monoclinic Mo3NbS7Se in #6 was studied in BEEF-vdW (remark: doubtful), where its electronic density of states near the Fermi level (within about 0.4 eV) equals 0.282 states/eV per atom. Within GFN1-xTB (tight binding), As replacing C (As_C) (site 4 of 7) in rhombohedral GeSi7C7Sn in #160 (x_As = 14.3%) is found to have an electronic density of states near the Fermi level (within about 0.4 eV) of 0.191 states/eV per atom. Within HISS, Pd9PtAl4 in P1 (far pair) is found to have an electronic density of states near the Fermi level (within about 0.4 eV) of 0.244 states/eV per atom. Within r2SCAN+SOC, a neutral S interstitial (S_i) in tetragonal ordered In0.5Ga0.5S in #140 (supercell of 32 atoms) is found to have an electronic density of states near the Fermi level (within about 0.4 eV) of 0.097 states/eV per atom. tetragonal Ti4CO in #109 was studied in LDA, where its electronic density of states near the Fermi level (within about 0.4 eV) equals 0.541 states/eV per atom. Within r2SCAN+D3(BJ)-ATM, a neutral Al vacancy in CaCu2AlS4 in I-42m (32-atom cell) is found to have an electronic density of states near the Fermi level (within about 0.4 eV) of 0.464 states/eV per atom. Within vdW-DF-cx, a neutral Sn-on-Ir antisite (Sn_Ir) (site 1 of 3) in tetragonal ordered LaIr2Sn1.5Ge0.5 in #115 (supercell of 30 atoms) is found to have an electronic density of states near the Fermi level (within about 0.4 eV) of 0.588 states/eV per atom. Se substituting for Te (site 2 of 2) in Y3SnTe2 in C2/c (1 in 12) was studied in optB88-vdW, where its electronic density of states near the Fermi level (within about 0.4 eV) equals 0.335 states/eV per atom. Within PBEsol, a neutral Ti-on-Al antisite (Ti_Al) in hexagonal AlTi2O in #194 (supercell of 32 atoms) is found to have an electronic density of states near the Fermi level (within about 0.4 eV) of 0.560 states/eV per atom. Within HSE06, Sb substituting for Bi in Cu4Sn3Bi in Pmm2 (1 in 4) is found to have an electronic density of states near the Fermi level (within about 0.4 eV) of 0.313 states/eV per atom. G-phase Al16Ni7Ti6 was studied in LDA, where its electronic density of states near the Fermi level (within about 0.4 eV) equals 0.445 states/eV per atom. Within r2SCAN+D3(BJ)-ATM, SrCuO2 in Cmcm is found to have an electronic density of states near the Fermi level (within about 0.4 eV) of 0.176 states/eV per atom. orthorhombic Mo3TiTe8 in #25 was studied in rVV10, where its electronic density of states near the Fermi level (within about 0.4 eV) equals 0.475 states/eV per atom. Within rev-vdW-DF2, a neutral Nb vacancy (V_Nb) in trigonal Al2NbTi5C4 in #156 (supercell of 48 atoms) is found to have an electronic density of states near the Fermi level (within about 0.4 eV) of 0.376 states/eV per atom. Cd replacing Ni (Cd_Ni) in L12 FeNi3 (site fraction 1/24) was studied in PBEsol, where its electronic density of states near the Fermi level (within about 0.4 eV) equals 0.909 states/eV per atom, its spin polarization near the Fermi level equals -61.60 % and its maximum local spin moment equals 2.830 Bohr magnetons. tetragonal Ni5ZrSi in #123 was studied in LDA, where its electronic density of states near the Fermi level (within about 0.4 eV) equals 0.343 states/eV per atom. Sc replacing Ti (Sc_Ti) (next to 4 Bi and 8 Ti) in tetragonal BiTi7 in #139 (site fraction 1/28) was studied in HSE06, where its electronic density of states near the Fermi level (within about 0.4 eV) equals 0.735 states/eV per atom. Within r2SCAN, tetragonal Fe10B4GaGe in #97 is found to have an electronic density of states near the Fermi level (within about 0.4 eV) of 0.503 states/eV per atom, a spin polarization near the Fermi level of -38.37 %, a maximum local spin moment of 2.628 Bohr magnetons and a Fe5B2Ga–Fe5B2Ge mixing energy (I4/mcm endmembers as reference) of -1.517 meV per atom. A neutral Sb vacancy in CsSnSb in C2/m (36-atom cell) was studied in r2SCAN, where its electronic density of states near the Fermi level (within about 0.4 eV) equals 0.180 states/eV per atom. tetragonal Ga3NbTi4 in #140 was studied in PBEsol, where its electronic density of states near the Fermi level (within about 0.4 eV) equals 1.014 states/eV per atom, its spin polarization near the Fermi level equals -3.53 % and its maximum local spin moment equals 0.194 Bohr magnetons. Within PBEsol, a neutral Nb-on-Pd antisite in Ta2Nb5Pd in I4/mmm (32-atom cell) is found to have an electronic density of states near the Fermi level (within about 0.4 eV) of 1.063 states/eV per atom. triclinic ordered MgHf0.5Ti0.5P2 in #2 was studied in r2SCAN, where its electronic density of states near the Fermi level (within about 0.4 eV) equals 0.204 states/eV per atom. orthorhombic Pt3Mn2Ti in #65 was studied in PBEsol (remark: not the ground state), where its electronic density of states near the Fermi level (within about 0.4 eV) equals 0.736 states/eV per atom, its spin polarization near the Fermi level equals -19.13 %, its Voigt–Reuss–Hill shear modulus equals 86.50 GPa, its Hill-averaged Young's modulus equals 224.5 GPa, its maximum local spin moment equals 3.712 Bohr magnetons and its Poisson's ratio (Voigt–Reuss–Hill average) equals 0.298. Within LDA, Li replacing Zn (Li_Zn) in trigonal Zn3AuRhIrZr3 in #143 (site fraction 1/9) is found to have an electronic density of states near the Fermi level (within about 0.4 eV) of 0.615 states/eV per atom. Within r2SCAN+rVV10, a neutral Ni interstitial (Ni_i) in trigonal AgNi2Te3 in #164 (supercell of 36 atoms) is found to have an electronic density of states near the Fermi level (within about 0.4 eV) of 0.360 states/eV per atom. Within PBEsol, Ga replacing Si (Ga_Si) (next to 3 C and 1 Si) in rhombohedral Ge2SiC in #160 (x_Ga = 12.5%) is found to have an electronic density of states near the Fermi level (within about 0.4 eV) of 0.150 states/eV per atom. Within r2SCAN, Al replacing Si (Al_Si) (site 3 of 3) in orthorhombic GaIr3Y2Si4 in #21 (site fraction 1/12) is found to have an electronic density of states near the Fermi level (within about 0.4 eV) of 0.437 states/eV per atom. Sb substituting for S (site 4 of 8) in WMo2VS8 in P3m1 (1 in 24) was studied in rVV10, where its electronic density of states near the Fermi level (within about 0.4 eV) equals 0.231 states/eV per atom, its spin polarization near the Fermi level equals 2.73 %, its total magnetic moment per cell equals 1.554 Bohr magnetons and its maximum local spin moment equals 0.403 Bohr magnetons. Al replacing Ni (Al_Ni) (next to 3 Cr and 9 Ni) in hexagonal Ni5Cr in #189 (site fraction 1/30) was studied in r2SCAN+rVV10, where its electronic density of states near the Fermi level (within about 0.4 eV) equals 1.177 states/eV per atom, its spin polarization near the Fermi level equals -15.94 %, its total magnetic moment per cell equals 32.19 Bohr magnetons and its maximum local spin moment equals 2.549 Bohr magnetons. Ni substituting for Ir in TaIrCo6 in P4/mmm (1 in 4) was studied in r2SCAN, where its electronic density of states near the Fermi level (within about 0.4 eV) equals 0.825 states/eV per atom, its spin polarization near the Fermi level equals -57.09 %, its total magnetic moment per cell equals 35.27 Bohr magnetons and its maximum local spin moment equals 1.835 Bohr magnetons. Hf replacing vanadium (Hf_V) in cubic WV6Si in #200 (site fraction 1/24) was studied in mBEEF, where its electronic density of states near the Fermi level (within about 0.4 eV) equals 0.940 states/eV per atom. Within r2SCAN+D3(BJ)+SOC, Sn replacing Al (Sn_Al) (site 2 of 4) in rhombohedral Al8MgSr3 in #160 (site fraction 1/32) (remark: doubtful) is found to have an electronic density of states near the Fermi level (within about 0.4 eV) of 0.493 states/eV per atom.